Mg2ScSbN4 (space group P2/c) by the study of doping limits (r2SCAN+rVV10, against HSE06's band edges) -> Fermi-level limit for hole doping, measured upward from the top of the valence band 1.11 eV, E_CBM − E_pin for n-type doping 2.16 eV, min(n-type doping limit below CBM, p-type doping limit above VBM) 1.11 eV
Rb8PbBr7 (space group P-43m, No. 215) by the study of doping limits (r2SCAN+rVV10, against HSE06's band edges) -> Fermi-level limit for hole doping, measured upward from the top of the valence band -0.06 eV, E_CBM − E_pin for n-type doping -0.30 eV
Cu4Hf3O8 (space group R-3m) by the study of doping limits (r2SCAN, against HSE06's band edges) -> Fermi-level limit for hole doping, measured upward from the top of the valence band 1.07 eV, E_CBM − E_pin for n-type doping 2.43 eV
ScInI6 (space group Pnnm, No. 58) by the study of doping limits (r2SCAN+rVV10, against HSE06's band edges) -> Fermi-level limit for hole doping, measured upward from the top of the valence band 0.00 eV
PbAs2O6 (space group P-31m, No. 162) by the study of doping limits (r2SCAN, against HSE06's band edges) -> Fermi-level limit for hole doping, measured upward from the top of the valence band 0.61 eV, E_CBM − E_pin for n-type doping 1.03 eV
normal spinel Mg2SnO4 by the study of doping limits (r2SCAN, against HSE06's band edges) -> Fermi-level limit for hole doping, measured upward from the top of the valence band 1.87 eV, E_CBM − E_pin for n-type doping -0.85 eV
ordered Sn0.5Ge0.25Si0.25 (space group I-42d, No. 122) by the study of doping limits (r2SCAN, against HSE06's band edges) -> Fermi-level limit for hole doping, measured upward from the top of the valence band -1.12 eV, min(n-type doping limit below CBM, p-type doping limit above VBM) -1.12 eV
MgSnP2 (space group P-4m2, No. 115) by the study of doping limits (r2SCAN+rVV10, against HSE06's band edges) -> Fermi-level limit for hole doping, measured upward from the top of the valence band 0.70 eV, E_CBM − E_pin for n-type doping -0.31 eV
Ba2O(O2) (space group C2/m, No. 12) by the study of doping limits (r2SCAN+rVV10, against HSE06's band edges) -> Fermi-level limit for hole doping, measured upward from the top of the valence band 0.57 eV
Mg4BeGa6Al4Te20 (space group C2, No. 5) by the study of doping limits (r2SCAN, against HSE06's band edges) -> Fermi-level limit for hole doping, measured upward from the top of the valence band 0.86 eV, E_CBM − E_pin for n-type doping 0.75 eV, min(n-type doping limit below CBM, p-type doping limit above VBM) 0.75 eV
RbMgP (space group P4/nmm) by the study of doping limits (r2SCAN, against HSE06's band edges) -> Fermi-level limit for hole doping, measured upward from the top of the valence band -0.27 eV, E_CBM − E_pin for n-type doping 0.05 eV, larger of the doping-limit offsets E_C − E_lim(n) and E_lim(p) − E_V 0.05 eV
CaZrN2 (space group R-3m, No. 166) by the study of doping limits (r2SCAN, against HSE06's band edges) -> Fermi-level limit for hole doping, measured upward from the top of the valence band 0.55 eV, E_CBM − E_pin for n-type doping -1.07 eV
B-Nb2O5 by the study of doping limits (r2SCAN, against HSE06's band edges) -> Fermi-level limit for hole doping, measured upward from the top of the valence band 1.88 eV, E_CBM − E_pin for n-type doping -0.24 eV
BaHfSe3 (space group Pnma) by the study of doping limits (r2SCAN, against HSE06's band edges) -> Fermi-level limit for hole doping, measured upward from the top of the valence band -0.61 eV, E_CBM − E_pin for n-type doping -0.79 eV
chalcopyrite ZnSnAs2 (space group I-42d, No. 122) by the study of doping limits (r2SCAN, against HSE06's band edges) -> Fermi-level limit for hole doping, measured upward from the top of the valence band -0.25 eV, E_CBM − E_pin for n-type doping -0.40 eV
Y4Bi4AuRhSn6O28 (space group P1, No. 1) by the study of doping limits (r2SCAN, against HSE06's band edges) -> Fermi-level limit for hole doping, measured upward from the top of the valence band 1.15 eV
zinc blende CdS by the study of doping limits (r2SCAN, against HSE06's band edges) -> Fermi-level limit for hole doping, measured upward from the top of the valence band -0.05 eV, E_CBM − E_pin for n-type doping -0.96 eV
Ca3SnSe4 (space group Cmmm) by the study of doping limits (r2SCAN+rVV10, against HSE06's band edges) -> Fermi-level limit for hole doping, measured upward from the top of the valence band -0.52 eV, E_CBM − E_pin for n-type doping 1.31 eV, larger of the doping-limit offsets E_C − E_lim(n) and E_lim(p) − E_V 1.31 eV
In4GaAs5 (space group R3m) by the study of doping limits (r2SCAN+rVV10, against HSE06's band edges) -> Fermi-level limit for hole doping, measured upward from the top of the valence band -0.69 eV, E_CBM − E_pin for n-type doping -1.17 eV
As2O5 (space group P212121) by the study of doping limits (r2SCAN, against HSE06's band edges) -> Fermi-level limit for hole doping, measured upward from the top of the valence band 1.36 eV
Cu7InAl6O14 (space group P6_3/m, No. 176) by the study of doping limits (r2SCAN, against HSE06's band edges) -> Fermi-level limit for hole doping, measured upward from the top of the valence band -0.55 eV
Cd2HfO4 (space group Pbam, No. 55) by the study of doping limits (r2SCAN, against HSE06's band edges) -> Fermi-level limit for hole doping, measured upward from the top of the valence band 1.66 eV, E_CBM − E_pin for n-type doping -0.29 eV
MgAs2 (space group I4_122, No. 98) by the study of doping limits (r2SCAN+rVV10, against HSE06's band edges) -> Fermi-level limit for hole doping, measured upward from the top of the valence band 0.18 eV, E_CBM − E_pin for n-type doping -0.29 eV
WMoTeSe3 (space group Pm) by the study of doping limits (r2SCAN+rVV10, against HSE06's band edges) -> Fermi-level limit for hole doping, measured upward from the top of the valence band -1.90 eV